Compound, Space group, Case, Method, Result
hexagonal barium strontium platinum boride (BaSrPt₈B₂), P6/mmm, -, r2SCAN meta-GGA, ρλ product along the least favorable axis 27.4 ×10⁻¹⁶ Ω m²
Zn2I3Br, Pmm2, -, r2SCAN+rVV10 shifted to the HSE06 gap, index of refraction for a-polarized light (589 nm) 2.11; refractive index nb at 589 nm 2.16; refractive index for 589 nm light polarised parallel to the c-axis 2.14
monoclinic sodium calcium lanthanum sulfide (NaCa₂LaS₄), P2/m, -, HSE06 hybrid DFT, calculated electronic band gap 2.55 eV
orthorhombic intermetallic BaPt₅Ga₃, Cmcm, -, r2SCAN meta-GGA, ε′(633 nm) -2.0; imaginary dielectric function ε2(633 nm) 19
orthorhombic In₂SiO₅, Pnnm, -, HSE06 hybrid DFT, calculated electronic band gap 3.84 eV
rhombohedral indium ruthenium fluoride (InRuF₆), R3̄, -, r2SCAN meta-GGA, shear modulus 25.1 GPa; Young's modulus E 60.5 GPa; Poisson's ratio ν 0.21; mass per unit volume 5.10 g/cm³; incompressibility K 30.7 GPa; AU 4.3
Na3I2Br, Immm, -, r2SCAN+rVV10, average atomic basin volume of sodium from Bader analysis 10.0 Å3; average atomic basin volume of iodine from Bader analysis 53.6 Å3; average atomic basin volume of bromine from Bader analysis 45.1 Å3
tetragonal intermetallic Pd₅AgAu₄, P4/mmm, -, r2SCAN meta-GGA, shear modulus 42.9 GPa; Young's modulus E 118 GPa; Poisson's ratio ν 0.38; mass per unit volume 14.7 g/cm³; incompressibility K 163 GPa; AU 1.3
orthorhombic potassium calcium titanium oxide (K₂CaTiO₄), Pmn2₁, -, r2SCAN meta-GGA, "effective mass of holes in the b direction 7.0 m_0; mh* along c 28 m_0; m*h,a 33 m_0"
monoclinic intermetallic BaIrSn, C2/m, -, r2SCAN meta-GGA, R(450 nm) 42 %; R(550 nm) 45 %; R(633 nm) 46 %; R(650 nm) 46 %
monoclinic gallium iridium sulfide (GaIrS₃), P2₁/m, -, r2SCAN+rVV10, E_above_hull 90 meV per atom; cohesive energy (E_coh) 4.55 eV per atom; mass per unit volume 5.94 g/cm³; E_form (SOC) -0.578 eV per atom
cubic intermetallic MnCoRhZn, F4̄3m, -, r2SCAN meta-GGA, interband contribution to ε2 at 3 eV 18; interband contribution to ε2 at 5 eV 7.0
cubic intermetallic LaMgAgAu, F4̄3m, -, r2SCAN meta-GGA, N(EF) with SOC 0.85 per eV per atom
hexagonal vanadium manganese phosphide (VMnP), P6̄2m, -, r2SCAN meta-GGA, PDOS(EF) of vanadium 3d orbitals per eV per atom of V 0.90; PDOS(EF) of manganese 3d orbitals per eV per atom of Mn 0.48; PDOS(EF) of phosphorus 3p orbitals per eV per atom of P 0.059
orthorhombic intermetallic SrCu₂Ga₃, Cmcm, -, r2SCAN meta-GGA, R(450 nm) 60 %; R(550 nm) 60 %; R(633 nm) 59 %; R(650 nm) 59 %
monoclinic lithium titanium technetium oxide (Li₄TiTcO₆), C2, -, r2SCAN meta-GGA, electron m* (∥ b) 2.2 m_0; me*[100] 3.2 m_0
monoclinic yttrium silver scandium sulfide (YAg₂ScS₄), P2/m, -, r2SCAN meta-GGA, electron effective mass 1.40 m_0
FeSbS, P21/c, -, r2SCAN meta-GGA, formation energy per atom -0.25 eV per atom
Ba4Ru3NbO12, R-3m, -, r2SCAN meta-GGA, average atomic basin volume of barium from Bader analysis 21.9 Å3; average atomic basin volume of ruthenium from Bader analysis 10.6 Å3; average atomic basin volume of niobium from Bader analysis 9.0 Å3; average atomic basin volume of oxygen from Bader analysis 12.2 Å3
rhombohedral sodium dysprosium scandium telluride (Na₄Dy₃ScTe₈), R3̄m, -, r2SCAN+rVV10, volume 30.3 A^3/atom
trigonal thallium manganese gallium fluoride (TlMnGaF₆), P312, -, r2SCAN+U, formation energy per atom -2.73 eV per atom
orthorhombic cerium zirconium fluoride (CeZr₂F₁₁), Ibam, -, r2SCAN+U, magnetic moment 0.07 μB per atom
orthorhombic potassium sodium telluride (KNaTe), Pnma, -, r2SCAN+rVV10 shifted to the HSE06 gap, index of refraction for a-polarized light (589 nm) 2.19; refractive index nb at 589 nm 2.19; refractive index for 589 nm light polarised parallel to the c-axis 2.22
monoclinic intermetallic La₈CuZn₂, C2/m, -, r2SCAN meta-GGA, occupation n_5d per La atom 2.4; normalized first moment of the occupied La 5d projected density of states about EF -1.15 eV; occupation n_4f per La atom 0.1; normalized first moment of the occupied La 4f projected density of states about EF -0.79 eV; occupation n_3d per Cu atom 9.7; normalized first moment of the occupied Cu 3d projected density of states about EF -3.17 eV
triclinic C₆H₂₀CuMnO₁₆, P1̄, -, r2SCAN+U+rVV10, magnetisation μ0M 0.13 T
NbRuPd2, Pmma, 99Ru Mössbauer spectrum, r2SCAN meta-GGA, Ru Mössbauer isomer shift with respect to ruthenium metal -0.08 mm/s; nuclear quadrupole coupling constant of ruthenium -0.37 mm/s; Ru-site Vzz -4.78 ×10²¹ V/m²; ruthenium electric field gradient (EFG) asymmetry parameter 0.61
monoclinic scandium bromide (Sc₂Br₃), C2/m, -, r2SCAN+rVV10, volume 27.8 A^3/atom
orthorhombic YAsS₃, Ama2, -, r2SCAN+rVV10, average Bader charge of Y 2.05 e; average Bader charge of As 0.90 e; average Bader charge of S -0.98 e
rhombohedral scandium zinc germanide (Sc₂Zn₁₆Ge), R3m, -, r2SCAN meta-GGA, ρλ product along the least favorable axis 20.8 ×10⁻¹⁶ Ω m²
La12ZrIn3, P4/mmm, -, r2SCAN meta-GGA, shear modulus 19.7 GPa; Young's modulus E 49.9 GPa; Poisson's ratio ν 0.27; mass per unit volume 6.65 g/cm³; incompressibility K 35.7 GPa; AU 0.26
triclinic RbTcH₂Cl₈, P1̄, -, r2SCAN+rVV10, magnetic moment at the Tc site 1.48 μ_B
monoclinic Li₄Ca₃Si₂N₆, C2/m, -, r2SCAN meta-GGA, average atomic basin volume of lithium from Bader analysis 3.0 Å3; average atomic basin volume of calcium from Bader analysis 12.4 Å3; average atomic basin volume of silicon from Bader analysis 3.4 Å3; average atomic basin volume of nitrogen from Bader analysis 18.4 Å3